r²SCAN+rVV10 predicts that a P6<sub>3</sub>/mmc Ti<sub>2</sub>AlN(0001)/R-3m CuGaO<sub>2</sub>(01-12) stack has a shortest interatomic distance across the interface of 1.90 angstrom and an interface dipole of 0.833 eV.
r²SCAN+rVV10 gives a P6<sub>3</sub>/mmc Lu(0001)/P6<sub>3</sub>/mmc Zr<sub>2</sub>N<sub>2</sub>S(0001) stack a shortest interatomic distance across the interface of 2.45 angstrom and an interface dipole of -0.687 eV.
r²SCAN+rVV10 predicts that a Fm-3m Au(100)/I-42m Ag<sub>2</sub>BaGeS<sub>4</sub>(001) stack has a shortest interatomic distance across the interface of 2.45 angstrom and an interface dipole of 0.802 eV.
r²SCAN+rVV10 predicts that P63/mmc Be(0001) on R-3m Bi2Te3(0001), fit 2 has a shortest interatomic distance across the interface of 2.68 angstrom and an interface dipole of 0.684 eV.